First-principles data

PdPt15Cu4 (P4/mmm)
functional: r2SCAN
plasma frequency: 5.15 eV
Fermi velocity vF (rms): 4.24 ×10⁵ m/s
ρλ: 8.85 ×10⁻¹⁶ Ω m²
minimum plasma frequency: 4.67 eV
maximum Drude plasma frequency: 5.37 eV
ρ0λ along the best axis: 8.20 ×10⁻¹⁶ Ω m²

Zr2CrFe3 (No. 194)
functional: r2SCAN
plasma frequency: 1.86 eV
Fermi velocity vF (rms): 1.55 ×10⁵ m/s
ρλ: 24.7 ×10⁻¹⁶ Ω m²
minimum plasma frequency: 1.44 eV
maximum Drude plasma frequency: 2.04 eV
ρ0λ along the best axis: 21.9 ×10⁻¹⁶ Ω m²

SrPd4Ga2 (No. 136)
functional: r2SCAN
plasma frequency: 4.46 eV
Fermi velocity vF (rms): 5.66 ×10⁵ m/s
ρλ: 15.2 ×10⁻¹⁶ Ω m²
minimum plasma frequency: 4.02 eV
maximum Drude plasma frequency: 5.24 eV
ρ0λ along the best axis: 11.4 ×10⁻¹⁶ Ω m²

CaPdAl2 (Cmcm)
functional: r2SCAN
plasma frequency: 5.03 eV
Fermi velocity vF (rms): 6.98 ×10⁵ m/s
ρλ: 14.3 ×10⁻¹⁶ Ω m²
minimum plasma frequency: 4.05 eV
maximum Drude plasma frequency: 5.80 eV
ρ0λ along the best axis: 11.4 ×10⁻¹⁶ Ω m²

Cu2Te2Se5 (C2/m)
functional: r2SCAN+rVV10
plasma frequency: 1.06 eV
Fermi velocity vF (rms): 2.53 ×10⁵ m/s
ρλ: 123 ×10⁻¹⁶ Ω m²
minimum plasma frequency: 0.75 eV
maximum Drude plasma frequency: 1.31 eV
ρ0λ along the best axis: 91.0 ×10⁻¹⁶ Ω m²

FeNbN (No. 129)
functional: r2SCAN
plasma frequency: 4.85 eV
Fermi velocity vF (rms): 6.11 ×10⁵ m/s
ρλ: 13.7 ×10⁻¹⁶ Ω m²
minimum plasma frequency: 2.41 eV
maximum Drude plasma frequency: 5.68 eV
ρ0λ along the best axis: 10.3 ×10⁻¹⁶ Ω m²

Ca4GaSn3 (No. 25)
functional: r2SCAN
plasma frequency: 2.37 eV
Fermi velocity vF (rms): 5.14 ×10⁵ m/s
ρλ: 48.0 ×10⁻¹⁶ Ω m²
minimum plasma frequency: 0.98 eV
maximum Drude plasma frequency: 3.47 eV
ρ0λ along the best axis: 24.3 ×10⁻¹⁶ Ω m²

Ca3MgNi2 (No. 12)
functional: r2SCAN+rVV10
plasma frequency: 2.95 eV
Fermi velocity vF (rms): 3.83 ×10⁵ m/s
ρλ: 23.9 ×10⁻¹⁶ Ω m²
minimum plasma frequency: 2.65 eV
maximum Drude plasma frequency: 3.32 eV
ρ0λ along the best axis: 22.0 ×10⁻¹⁶ Ω m²

Ba2AuIn4Ga3 (No. 115)
functional: r2SCAN
plasma frequency: 4.19 eV
Fermi velocity vF (rms): 7.00 ×10⁵ m/s
ρλ: 20.7 ×10⁻¹⁶ Ω m²
minimum plasma frequency: 2.95 eV
maximum Drude plasma frequency: 4.69 eV
ρ0λ along the best axis: 16.6 ×10⁻¹⁶ Ω m²

ZrTaMnRu (No. 99)
functional: r2SCAN
plasma frequency: 3.57 eV
Fermi velocity vF (rms): 5.56 ×10⁵ m/s
ρλ: 23.9 ×10⁻¹⁶ Ω m²
minimum plasma frequency: 3.27 eV
maximum Drude plasma frequency: 3.71 eV
ρ0λ along the best axis: 22.8 ×10⁻¹⁶ Ω m²

CaPdSn2 (No. 63)
functional: r2SCAN
plasma frequency: 4.66 eV
Fermi velocity vF (rms): 7.78 ×10⁵ m/s
ρλ: 18.5 ×10⁻¹⁶ Ω m²
minimum plasma frequency: 4.49 eV
maximum Drude plasma frequency: 4.85 eV
ρ0λ along the best axis: 16.4 ×10⁻¹⁶ Ω m²

BaMg2Sn4 (No. 71)
functional: r2SCAN
plasma frequency: 3.77 eV
Fermi velocity vF (rms): 7.93 ×10⁵ m/s
ρλ: 28.4 ×10⁻¹⁶ Ω m²
minimum plasma frequency: 3.06 eV
maximum Drude plasma frequency: 4.43 eV
ρ0λ along the best axis: 21.5 ×10⁻¹⁶ Ω m²

SrRhIrSi2 (No. 119)
functional: r2SCAN
plasma frequency: 4.22 eV
Fermi velocity vF (rms): 7.11 ×10⁵ m/s
ρλ: 20.4 ×10⁻¹⁶ Ω m²
minimum plasma frequency: 3.70 eV
maximum Drude plasma frequency: 5.10 eV
ρ0λ along the best axis: 15.7 ×10⁻¹⁶ Ω m²

HfPt2Cu (P4/mmm)
functional: r2SCAN
plasma frequency: 5.21 eV
Fermi velocity vF (rms): 8.43 ×10⁵ m/s
ρλ: 15.5 ×10⁻¹⁶ Ω m²
minimum plasma frequency: 3.43 eV
maximum Drude plasma frequency: 5.90 eV
ρ0λ along the best axis: 11.9 ×10⁻¹⁶ Ω m²

BaRh6Si4 (P-6m2)
functional: r2SCAN
plasma frequency: 3.08 eV
Fermi velocity vF (rms): 4.18 ×10⁵ m/s
ρλ: 22.8 ×10⁻¹⁶ Ω m²
minimum plasma frequency: 2.94 eV
maximum Drude plasma frequency: 3.35 eV
ρ0λ along the best axis: 19.6 ×10⁻¹⁶ Ω m²

PdCu2Al4 (I4/mmm)
functional: r2SCAN
plasma frequency: 6.62 eV
Fermi velocity vF (rms): 11.0 ×10⁵ m/s
ρλ: 12.9 ×10⁻¹⁶ Ω m²
minimum plasma frequency: 6.57 eV
maximum Drude plasma frequency: 6.72 eV
ρ0λ along the best axis: 12.8 ×10⁻¹⁶ Ω m²

TmCr2Si2 (I4/mmm)
functional: r2SCAN
plasma frequency: 3.11 eV
Fermi velocity vF (rms): 3.68 ×10⁵ m/s
ρλ: 20.6 ×10⁻¹⁶ Ω m²
minimum plasma frequency: 2.65 eV
maximum Drude plasma frequency: 3.31 eV
ρ0λ along the best axis: 18.7 ×10⁻¹⁶ Ω m²

SrAg2Ga3 (No. 63)
functional: r2SCAN
plasma frequency: 2.98 eV
Fermi velocity vF (rms): 5.67 ×10⁵ m/s
ρλ: 35.0 ×10⁻¹⁶ Ω m²
minimum plasma frequency: 2.15 eV
maximum Drude plasma frequency: 3.56 eV
ρ0λ along the best axis: 27.2 ×10⁻¹⁶ Ω m²

V2CS (No. 166)
functional: r2SCAN
plasma frequency: 2.87 eV
Fermi velocity vF (rms): 2.92 ×10⁵ m/s
ρλ: 18.4 ×10⁻¹⁶ Ω m²
minimum plasma frequency: 1.45 eV
maximum Drude plasma frequency: 3.36 eV
ρ0λ along the best axis: 13.6 ×10⁻¹⁶ Ω m²

EuAg4Sb2 (No. 166)
functional: r2SCAN
plasma frequency: 2.79 eV
Fermi velocity vF (rms): 5.42 ×10⁵ m/s
ρλ: 37.0 ×10⁻¹⁶ Ω m²
minimum plasma frequency: 2.71 eV
maximum Drude plasma frequency: 2.96 eV
ρ0λ along the best axis: 35.4 ×10⁻¹⁶ Ω m²

Co3NiAlGe3 (No. 146)
functional: r2SCAN
plasma frequency: 1.04 eV
Fermi velocity vF (rms): 1.92 ×10⁵ m/s
ρλ: 90.7 ×10⁻¹⁶ Ω m²
minimum plasma frequency: 0.76 eV
maximum Drude plasma frequency: 1.15 eV
ρ0λ along the best axis: 75.2 ×10⁻¹⁶ Ω m²

V3Mo2Al (No. 123)
functional: r2SCAN
plasma frequency: 2.73 eV
Fermi velocity vF (rms): 2.46 ×10⁵ m/s
ρλ: 19.3 ×10⁻¹⁶ Ω m²
minimum plasma frequency: 2.20 eV
maximum Drude plasma frequency: 2.96 eV
ρ0λ along the best axis: 16.2 ×10⁻¹⁶ Ω m²

Sr3La (No. 194)
functional: r2SCAN
plasma frequency: 1.72 eV
Fermi velocity vF (rms): 2.01 ×10⁵ m/s
ρλ: 40.2 ×10⁻¹⁶ Ω m²
minimum plasma frequency: 1.21 eV
maximum Drude plasma frequency: 2.44 eV
ρ0λ along the best axis: 21.8 ×10⁻¹⁶ Ω m²

ScNiP2 (No. 129)
functional: r2SCAN
plasma frequency: 3.30 eV
Fermi velocity vF (rms): 3.30 ×10⁵ m/s
ρλ: 17.3 ×10⁻¹⁶ Ω m²
minimum plasma frequency: 2.08 eV
maximum Drude plasma frequency: 3.77 eV
ρ0λ along the best axis: 13.1 ×10⁻¹⁶ Ω m²

Ca2ZnAl2 (No. 71)
functional: r2SCAN
plasma frequency: 4.27 eV
Fermi velocity vF (rms): 6.06 ×10⁵ m/s
ρλ: 17.4 ×10⁻¹⁶ Ω m²
minimum plasma frequency: 2.84 eV
maximum Drude plasma frequency: 4.96 eV
ρ0λ along the best axis: 13.2 ×10⁻¹⁶ Ω m²

LaBi2O4Te (No. 123)
functional: r2SCAN
plasma frequency: 2.96 eV
Fermi velocity vF (rms): 7.05 ×10⁵ m/s
ρλ: 40.0 ×10⁻¹⁶ Ω m²
minimum plasma frequency: 0.20 eV
maximum Drude plasma frequency: 3.62 eV
ρ0λ along the best axis: 26.7 ×10⁻¹⁶ Ω m²

Yb2FeC4 (No. 72)
functional: r2SCAN
plasma frequency: 1.16 eV
Fermi velocity vF (rms): 0.93 ×10⁵ m/s
ρλ: 38.6 ×10⁻¹⁶ Ω m²
minimum plasma frequency: 0.98 eV
maximum Drude plasma frequency: 1.26 eV
ρ0λ along the best axis: 33.5 ×10⁻¹⁶ Ω m²

Sm3Bi7 (No. 71)
functional: r2SCAN+rVV10
plasma frequency: 3.04 eV
Fermi velocity vF (rms): 4.50 ×10⁵ m/s
ρλ: 28.1 ×10⁻¹⁶ Ω m²
minimum plasma frequency: 2.36 eV
maximum Drude plasma frequency: 3.59 eV
ρ0λ along the best axis: 21.1 ×10⁻¹⁶ Ω m²

YRhAgAu (No. 47)
functional: r2SCAN
plasma frequency: 3.41 eV
Fermi velocity vF (rms): 8.45 ×10⁵ m/s
ρλ: 37.7 ×10⁻¹⁶ Ω m²
minimum plasma frequency: 3.25 eV
maximum Drude plasma frequency: 3.50 eV
ρ0λ along the best axis: 36.1 ×10⁻¹⁶ Ω m²

Ag3ZnIn (No. 2)
functional: r2SCAN
plasma frequency: 6.63 eV
Fermi velocity vF (rms): 11.7 ×10⁵ m/s
ρλ: 13.8 ×10⁻¹⁶ Ω m²
minimum plasma frequency: 5.57 eV
maximum Drude plasma frequency: 7.20 eV
ρ0λ along the best axis: 11.8 ×10⁻¹⁶ Ω m²

CaCuGa5 (No. 123)
functional: r2SCAN
plasma frequency: 6.75 eV
Fermi velocity vF (rms): 9.52 ×10⁵ m/s
ρλ: 11.0 ×10⁻¹⁶ Ω m²
minimum plasma frequency: 5.63 eV
maximum Drude plasma frequency: 7.24 eV
ρ0λ along the best axis: 9.77 ×10⁻¹⁶ Ω m²

Sr2Zn4Ge3Bi (No. 115)
functional: r2SCAN
plasma frequency: 4.92 eV
Fermi velocity vF (rms): 10.6 ×10⁵ m/s
ρλ: 23.8 ×10⁻¹⁶ Ω m²
minimum plasma frequency: 1.09 eV
maximum Drude plasma frequency: 5.98 eV
ρ0λ along the best axis: 16.3 ×10⁻¹⁶ Ω m²